First-principles data

We ran transition-state theory on RPBE//r2SCAN+rVV10 on the reaction O-SiH2(NHtBu)* + H2O2 → O-SiH(NHtBu)(OH)* + H2O (oxidant's insertion; following O-H* + SiH2(NHtBu)2 → O-SiH2(NHtBu)* + tBuNH2; the grafted Si is bonded to one O of the surface) on α-cristobalite SiO2(101) with 4.9 single silanols per nm² (1.63 nm² cell) (remark: not checked against measurements) and found that its log10 of the rate of crossing the barrier in s⁻¹ (from the gas at 1 Torr, per free site, 100 °C) is -10.5, its log10 of the rate of crossing the barrier in s⁻¹ (from the gas at 1 Torr, per free site, 200 °C) is -8.1, its log10 of the rate of crossing the barrier in s⁻¹ (from the gas at 1 Torr, per free site, 300 °C) is -6.5, its log10 of the rate of crossing the barrier in s⁻¹ (from the gas at 1 Torr, per free site, 400 °C) is -5.3, its log10 of the rate constant of crossing the barrier in s⁻¹ (from the adsorbed state, 100 °C) is -3.1 and its log10 of the rate constant of crossing the barrier in s⁻¹ (from the adsorbed state, 200 °C) is 0.1.